Compound  Space group  System  Method  Remark  Result  measured
IrCoCu₂Al₄  #35  palladium substitutional on copper, 1 in 8  LDA  doubtful: it includes the strain energy of another functional's geometry  ΔE_sub -1.11 eV  -
SnGeSi  #156  -  PBEsol  -  cell parameter a 4.172 Å; cell parameter along the c axis 10.20 Å  -
WC-type niobium nitride(112̄0)  -  7.4 Å film  PW91  -  work function Φ 4.09 eV  NbN (phase not stated): work function = 3.92 eV
orthorhombic tungsten diphosphide(010)  -  22.3 Å film  BLYP  -  N(E) within ~0.2 eV of EF 0.289 states/eV per atom  -
AuCdSb  F-43m  (110) surface, 7.1 Å film  PBE  -  N(E) within ~0.2 eV of EF 0.447 states/eV per atom  -
antifluorite Rb2S  Fm-3m  (111) surface, 18.1 Å film  PBE  -  surface energy per unit area 0.15 J m-2  -
gamma-silicon nitride  -  -  r²SCAN+D3(BJ)-ATM  -  maximum phonon frequency at Γ (simulation cell) 989.5 cm⁻¹  -
GeSi₅N₈  #82  neutral nitrogen vacancy (next to 1 Ge and 2 Si), 28-atom cell, from the pure elements  LAK  doubtful: it includes the strain energy of another functional's geometry  defect formation enthalpy ΔHf 4.45 eV  -
InP (indium phosphide)  -  (101̄0) slab, about 10 Å thick, with Sb for the outermost P  PBE  -  average nearest-neighbour interatomic distance 2.804 Å; z_max − z_min of the atomic positions 10.10 Å; minimum distance d_min from a substitution site to any atom in the rest of the slab 3.068 Å  -
SnGe(0001)  #166  14.4 Å film, hydrogen-capped  r2SCAN  -  valence band maximum below the vacuum level 4.65 eV  -
ScGaGeSiO₇  #1  -  HSE06  doubtful: it includes the strain energy of another functional's geometry  formation energy referenced to the Cm phases of Sc₂GeSiO₇ and Ga₂GeSiO₇ 6.766 meV/atom  -
ilmenite NiTiO3  R-3  Ga substituting for Ni, 1 in 8  PBE  -  ΔE_sub -1.79 eV  -
In₆Se₅S  #8  -  PBE+D3(BJ)  -  cell parameter a 11.84 Å; lattice parameter b 4.111 Å; cell parameter along the c axis 13.43 Å; volumetric mass density 6.062 g/cm³; average nearest-neighbour interatomic distance 2.661 Å; conventional unit cell angle β 110.8 deg  -
MoN (molybdenum mononitride)  #194  (101̄0) surface plane, 7.4 Å film  PBE  -  average nearest-neighbour interatomic distance 2.120 Å; extent of the slab's atomic coordinates along the surface normal 6.320 Å; minimum interatomic distance 2.101 Å  -
Mo₆C₅(110)  #12  4.4 Å film  r2SCAN  -  surface energy per unit area 2.26 J m-2  -
Ga₄Sc₂AlInO₁₂  #1  -  r2SCAN  -  theoretical Eg 3.40 eV  -